First-principles data

When TiMnSb (titanium manganese antimonide) (space group F-43m) is calculated with r2SCAN, the volume is 19.8 Å³/atom. When the Rh-Pd-Al compound RhPdAl<sub>2</sub> (space group R-3m) is calculated with r2SCAN, the volume is 13.7 Å³/atom.